- Fe$_{5}$CoPd$_{2}$ (space group R$\bar{3}$m): DFT (r2SCAN) maximum local moment m$_{max}$ 3.22 Bohr magnetons, magnetic polarization J 2.02 T, unsigned degree of spin polarisation at E$_{F}$ 68 %, energy advantage of parallel spin alignment over the best alternative arrangement 127.8 meV per magnetic atom
- SrMg$_{4}$GeSb$_{2}$ (space group R$\bar{3}$m): DFT (r2SCAN) density 3.85 g cm⁻³, energy above the convex hull of competing phases 11 meV per atom, cohesive energy E$_{c}$ 2.91 eV/atom
- spinel magnesium cobaltite: DFT (r2SCAN) G 83 GPa, E-modulus 222 GPa
- SmTiO$_{3}$ (space group Pnma): DFT (r2SCAN) (remark: 4f levels left out) computed E$_{gap}$ 0.1 eV
- MgV$_{4}$O$_{5}$ (space group I4/m): DFT (r2SCAN) net magnetization 0.0 μ_B/atom
- Na$_{2}$LiSn (space group F$\bar{4}$3m): the RPA on formation and cohesion (on PBEsol's orbitals) (remark: from white Sn) formation energy E$_{f}$ at the RPA level -0.22 eV/atom
- Y$_{2}$MnS$_{4}$ (space group Fd$\bar{3}$m): DFT (r2SCAN) bulk modulus K 67 GPa
- rhombohedral bismuth ferrite: PBE+U ΔE$_{f}$ -1.6 eV/atom
- AgMn$_{2}$FeS$_{4}$ (space group I$\bar{4}$2m): hybrid DFT (HSE06) net magnetization 0.6 μ_B/atom
- Tm(SeO3)Br (space group P21/m): hybrid DFT (HSE06) (remark: 4f levels left out) computed E$_{gap}$ 5.5 eV
- ScMg5Pt6Sn3 (space group P31m): DFT (PBE) cell volume per atom 19 Å³/atom
- Mn$_{2}$Pd$_{5}$Ge (space group P4/mmm): DFT (PBE) net magnetization 0.0 μ_B/atom
- Bi$_{2}$(PO$_{4}$)Cl$_{3}$ (space group P2$_{1}$/m): hybrid DFT (HSE06) computed E$_{gap}$ 3.6 eV
- rubidium permanganate (space group I4$_{1}$/a): DFT (r2SCAN) net magnetization 0.0 μ_B/atom
- RuIr$_{2}$S$_{4}$ (space group C2/m): DFT (r2SCAN) (remark: the magnetic order is undecided) maximum local moment m$_{max}$ 0.20 Bohr magnetons, magnetic polarization J 0.00 T, unsigned degree of spin polarisation at E$_{F}$ 0.0 %, energy advantage of parallel spin alignment over the best alternative arrangement -3.1 meV per magnetic atom
- FeV$_{3}$O$_{9}$ (space group Pnma): r²SCAN+U maximum local moment m$_{max}$ 3.99 Bohr magnetons, magnetic polarization J 0.00 T, energy advantage of parallel spin alignment over the best alternative arrangement -2 meV per magnetic atom
- YRhIn (space group Pnma): DFT (PBE) ΔE$_{f}$ -0.7 eV/atom
- lead hafnate (space group R3c): DD-RSH-CAM with spin-orbit coupling offset of the lowest direct gap above the band gap calculated with DD-RSH-CAM 0.00 eV
- YNiAs (space group P6$_{3}$/mmc): DFT (PBE) cell volume per atom 18 Å³/atom
- Ba$_{2}$Bi$_{2}$O$_{5}$ (space group P2$_{1}$/c): DFT (r2SCAN) cell volume per atom 19 Å³/atom
- VNi$_{2}$Be (space group Fm$\bar{3}$m): DFT (r2SCAN) ΔE$_{f}$ -0.2 eV/atom
- AgHg$_{4}$O$_{4}$F (space group C2/c): r²SCAN+rVV10 ΔE$_{f}$ -0.6 eV/atom
- NSe$_{2}$Br$_{3}$ (space group C2): r²SCAN+D4 density 3.95 g cm⁻³, energy above the convex hull of competing phases 287 meV per atom
- MgCd$_{2}$WO$_{6}$ (space group R3): DD-r²SCANH with spin-orbit coupling computed E$_{gap}$ 5.0 eV